Simulation summary

compound; system; functional; remark; result
amorphous InGaZnO_x (In/Ga/Zn molar ratio 2/1/2); "Ga atom (bonded to 4 O; 3.70 Å from the defect) at interstitial H (charge -1; as H on metal; nearest metals Zn at 1.7 Å, In at 1.8 Å, In at 2.4 Å, In at 3.1 Å and Zn at 3.6 Å)"; r2SCAN; "such values missed their lab check; a learned potential made the glass; usually not the lowest form at this charge"; "C_Q (e²qQ/h) of ⁷¹Ga -13.0 MHz; electric field gradient asymmetry parameter 0.60"
amorphous Ga2O3 (a-Ga2O3); "Ga atom (neighbours O at 1.83, 1.84 and 1.87 Å; H at 1.57 Å; nearest metal Ga at 2.87 Å; 1.57 Å from the defect) at interstitial H (charge -1; as H on metal; nearest metals Ga at 1.6 Å, Ga at 1.9 Å, Ga at 2.8 Å, Ga at 2.9 Å and Ga at 2.9 Å)"; r2SCAN; "such values missed their lab check; a learned potential made the glass; usually not the lowest form at this charge"; "C_Q (e²qQ/h) of ⁷¹Ga 14.7 MHz; electric field gradient asymmetry parameter 0.24"
amorphous InGaZnO_x (In/Ga/Zn molar ratio 1/4/1); "Ga atom (bonded to 4 O; 3.79 Å from the defect) at an O vacancy (charge +2; the missing O was bonded to 3 Ga; nearest metals Ga at 2.0 Å, Ga at 2.1 Å, Ga at 2.2 Å, Ga at 2.9 Å and Ga at 3.5 Å)"; LAK on r²SCAN geometries; "such values missed their lab check; a learned potential made the glass; includes a lasting rearrangement of the glass; the sign means little, as η is near 1"; C_Q (e²qQ/h) of ⁷¹Ga 14.2 MHz
amorphous InGaZnO4 (a-InGaZnO4); "Ga atom (bonded to 4 O; 3.77 Å from the defect) at an O vacancy holding one H (charge -1; as H on metal; the missing O was bonded to 3 In and 1 Zn; nearest metals Zn at 1.6 Å, In at 1.9 Å, In at 2.4 Å, In at 2.4 Å and Ga at 3.5 Å)"; HSE06 on r²SCAN geometries; "such values missed their lab check; a learned potential made the glass; metals trap two of the electrons, and in HSE06 such forms are almost never as stable as charge +1"; C_Q (e²qQ/h) of ⁷¹Ga 10.6 MHz
amorphous In-Ga-Zn oxide (In:Ga:Zn = 4:2:3); "Ga atom (bonded to 4 O; 3.36 Å from the defect) at an O vacancy holding one H (charge -1; as H on metal; the missing O was bonded to 3 In; nearest metals In at 1.4 Å, In at 2.1 Å, In at 2.3 Å, Zn at 2.9 Å and Zn at 3.3 Å)"; HSE06 on r²SCAN geometries; "such values missed their lab check; a learned potential made the glass; it may ionize in a larger cell; metals trap two of the electrons, and in HSE06 such forms are almost never as stable as charge +1"; C_Q (e²qQ/h) of ⁷¹Ga 16.2 MHz
amorphous In-Ga-O with In:Ga = 1:5; "Ga atom (bonded to 4 O; 3.95 Å from the defect) at an O vacancy holding two H (charge 0; as two H on metals; the missing O was bonded to 1 In and 3 Ga; nearest metals Ga at 2.1 Å, Ga at 2.1 Å, In at 2.3 Å, Ga at 2.8 Å and In at 3.5 Å)"; r2SCAN; "such values missed their lab check; a learned potential made the glass"; "C_Q (e²qQ/h) of ⁷¹Ga -18.9 MHz; electric field gradient asymmetry parameter 0.37"
amorphous InGaZnO_x (In/Ga/Zn molar ratio 3/1/2); Ga atom (bonded to 4 O at 1.85 to 1.90 Å), undefected host, quenched structure no. 6; LAK on r²SCAN geometries; "such values missed their lab check; a learned potential made the glass"; C_Q (e²qQ/h) of ⁷¹Ga 14.4 MHz
amorphous In-Ga-O with In:Ga = 1:2; Ga atom (bonded to 5 O at 1.86 to 2.02 Å), undefected host, quenched structure no. 1; r2SCAN; "such values missed their lab check; a learned potential made the glass"; "C_Q (e²qQ/h) of ⁷¹Ga 14.9 MHz; electric field gradient asymmetry parameter 0.85"